Tl2AgGaF6 (space group Fm-3m) / HSE06 / calculated band-gap energy: 4.57 eV
YCuO3 (space group R3m) / r2SCAN / calculated band-gap energy: 0.00 eV
ordered Cs<sub>0.5</sub>Rb<sub>0.5</sub>InF<sub>3</sub> (space group #216) / HSE06 / calculated band-gap energy: 3.75 eV
TlV(SO<sub>4</sub>)<sub>2</sub> (space group #12) / r2SCAN / calculated band-gap energy: 0.55 eV
elpasolite K2LiScF6 (space group Fm-3m) / DD-r²SCANH / calculated band-gap energy: 13.52 eV
TlYTe<sub>2</sub> (space group #194) / HSE06 / calculated band-gap energy: 1.20 eV
BaSiO<sub>2</sub>S (space group #19) / r²SCAN+rVV10 / calculated band-gap energy: 4.65 eV
SiO2 (space group I-42d) / r²SCAN0 / calculated band-gap energy: 8.84 eV; vs measured: SiO2 (phase not stated): band gap 8.95 eV
CsBaPS<sub>4</sub> (space group #62) / HSEsol / calculated band-gap energy: 3.39 eV
chalcopyrite CuBSe<sub>2</sub> / HSE06 / calculated band-gap energy: 2.39 eV
RbAuCl3 (space group I4/mmm) / r²SCAN+D3 / calculated band-gap energy: 0.38 eV
Mg<sub>4</sub>Mn<sub>2</sub>HfO<sub>8</sub> (space group #139) / r²SCAN+U / calculated band-gap energy: 2.94 eV
La<sub>2</sub>SnS<sub>5</sub> (space group #55) / HSE06 / calculated band-gap energy: 0.59 eV
Y<sub>7</sub>CoI<sub>12</sub> (space group #148) / r²SCAN+U+rVV10 / calculated band-gap energy: 0.11 eV
ordered Sn<sub>0.25</sub>Si<sub>0.75</sub>S<sub>2</sub> (space group #1) / DD-RSH-CAM with spin-orbit coupling / calculated band-gap energy: 4.39 eV
BiMnS<sub>2</sub>Cl (space group #62) / r2SCAN / calculated band-gap energy: 2.01 eV